DFT results

compound  space group  system  method  remark  result
MgZnSiS4  Imma  -  PBEsol  doubtful  mean electronic relative permittivity 6.914; long-wavelength refractive index (mean over directions) 2.629
trigonal MoSTe  P3m1, No. 156  P on the Te site (site 3 of 4), 1 in every 12 substituted  PBE+D3(BJ)  -  lattice constant a 3.309 Å; lattice constant c 25.56 Å; mean distance from the doped site to its 3 nearest neighbours 2.435 Å; change in volume per atom -1.114 %
trigonal Ga$_2$NP  P3m1, No. 156  neutral native N interstitial, pure-element reservoirs, 36-atom supercell  PET-MAD-S 1.6 (machine-learned potential)  -  formation energy 2.21 eV
orthorhombic iridium platinum silicide (IrPtSi$_2$)  Pmn2$_1$, No. 31  Bi on the Si site (site 1 of 2), 1 in every 16 substituted  PBE  -  lattice constant a 3.634 Å; lattice constant b 5.511 Å; lattice constant c 6.133 Å; mean distance from the doped site to its 8 nearest neighbours 2.784 Å; change in volume per atom 3.168 %
cubic Fe-Co compound Fe$_7$Co  Im$\bar{3}$m, No. 229  Mn on the Co site, 1 in every 4 substituted  PET-OMat-S (machine-learned potential)  -  substitution energy 0.45 eV
InAlAsSb  P3m1  (11-20) surface, 10.8 Å film  LDA  doubtful: it includes the strain energy of another functional's geometry  surface energy 0.63 J/m2
ZrTaCN  P3m1  (11-20) surface, 9.4 Å film  PBE  -  work function 3.67 eV
CdMnSSe  R3m  -  PBEsol  not the ground state; doubtful  density of states within about 0.2 eV of the Fermi level 0.181 states/eV per atom; spin polarisation near the Fermi level 38.67 %
orthorhombic Ti-Pt-Ni-Al compound TiPtNiAl$_3$  Amm2, No. 38  (010)-oriented surface, film 5.8 angstroms in thickness  EAM (force field)  -  surface energy 1.38 J/m2
monoclinic ordered Ge$_{0.5}$Si$_{2.5}$N$_4$  Pm, No. 6  neutral N vacancy defect (site 2 of 8), periodic cell with 28 atoms  PBE  -  net spin moment of the cell 0.958 μB; largest spin moment on one atom 0.201 μB
tetragonal Ga$_3$P$_2$As  I$\bar{4}$m2, No. 119  (100)-oriented surface, film 7.8 angstroms in thickness  HSE06@PBE  -  calculated smallest direct gap 2.315 eV
CoCuAl  I4mm  (100) surface, 7.2 Å film  r2SCAN  doubtful: it includes the strain energy of another functional's geometry  surface energy 2.42 J/m2